Calculated properties

When K replacing Bi (K_Bi) in alpha-BiFeO3 (1 of 8 replaced) is calculated with rev-vdW-DF2 (remark: doubtful: it includes the strain energy of another functional's geometry), the substitutional energy is -0.41 eV. When Zn replacing Al (Zn_Al) (next to 10 Al) in LaMnAl11 (space group P-1, triclinic) (1 of 22 replaced) is calculated with DFT-LDA (remark: doubtful: it includes the strain energy of another functional's geometry), the substitutional energy is -0.14 eV. When Ga replacing Zn (Ga_Zn) in La2ZnN2 (space group I4/mmm, tetragonal) (1 of 5 replaced) is calculated with PET-OMAD-S (machine-learned potential), the substitutional energy is -0.61 eV. We ran optB86b-vdW on Zn replacing Ga (Zn_Ga) in Sc4Rh2Ga (space group R-3m, rhombohedral) (1 of 4 replaced) (remark: doubtful: it includes the strain energy of another functional's geometry) and found that its substitutional energy is 0.56 eV.